| Crystal | Symmetry | System | Theory | Computed smallest direct gap [eV] |
|---|---|---|---|---|
| WMoO6 | Pm, monoclinic | +2% (001) biaxial strain, out-of-plane dimension fixed | PBE0@PBE | 4.885 |
| CdPTe3 | C2/m, monoclinic | - | HSE06@PBE | 1.139 |
| MgZnGeO4 | I212121 | +2.4% uniaxial strain along [010] | HSE06@PBE | 4.253 |
| strontium indium sulfide (SrIn2S4) | Cccm, orthorhombic | [010], [100] shear strain component = +4.5% | HSE06@PBE | 3.041 |
| ZrSnSSe3 | - | nanosheet | hybrid DFT (HSE06) | 1.269 |
| BiSbSe3 | - | nanosheet, uniaxial ε = +2% along the shortest lattice translation | DFT-PBE | 1.027 |
| TaIrO4 | P21/c | at 20 GPa | AM05 | 0.787 |
| ScInN2 | R-3m, rhombohedral | +3.6% (0001) biaxial strain, out-of-plane dimension fixed | DFT (r2SCAN) | 2.369 |